First-principles data

Compound & Symmetry & Method & Result \\
\hline
As$_{2}$BeHf & #156 & r2SCAN+rVV10 & shear modulus 55 GPa; Young's modulus 137 GPa \\
Cu$_{3}$S$_{4}$Si & #121 & DFT-r2SCAN & bulk modulus 90 GPa \\